Calculated properties

compound; case; method; remark; solution energy (taking up rock-salt CaO and giving off monoclinic HfO2) [eV per Ca]
slab model of the orthorhombic Pca21 HfO₂ (001) surface (free-standing, 6 cation layers); polar axis along c, 1×2 supercell (52 Å²) with 2 OH⁻ adsorbed on the positive surface and 2 H⁺ on the negative surface, 1 Ca substituting for Hf and 1 oxygen vacancy, dopants in the outermost cation layer of the negative polar surface; PBEsol on r2SCAN+rVV10 geometries; not checked against measurements; -0.956